DFT results

r2SCAN meta-GGA run on Y2Zn2In (#127), substitutional La impurity at the Y site (La_Y), 1-in-12 replacement finished: near-Fermi-level density of states (DOS, window half-width ≈ 0.4 eV) = 0.686 states/eV per atom